First-principles data

We ran DFT-r2SCAN on ZnTi3O [Cmcm, No. 63] and found that its mean Ti Bader volume is 12.1 Å3, its mean Zn Bader volume is 20.9 Å3 and its mean O Bader volume is 9.8 Å3.

We ran DFT-r2SCAN on CaPt7Sb2P2 [I4/mmm] and found that its calcium electric field gradient (V_zz) is -0.89 ×10²¹ V/m², its calcium electric field gradient (EFG) asymmetry parameter is 0.00, its magnitude of the Ca quadrupole coupling constant is 0.876 MHz, its maximum calcium nuclear quadrupole resonance (NQR) frequency is 0.188 MHz, its antimony electric field gradient (V_zz) is -13.1 ×10²¹ V/m² and its antimony electric field gradient (EFG) asymmetry parameter is 0.00.